First-principles data

PBEsol predicts that CaAuRuSi$_2$ [I$\bar{4}$m2] has an elastic constant C$_{33}$ of 217.1 GPa, an elastic constant C$_{44}$ of 72.26 GPa, a Voigt-Reuss-Hill Poisson ratio ν$_{VRH}$ of 0.277, a v$_L$ (polycrystal) of 5.358 km/s, a transverse sound velocity v$_t$ of the polycrystalline aggregate of 2.977 km/s and a Debye temperature from elastic constants of 383.7 K.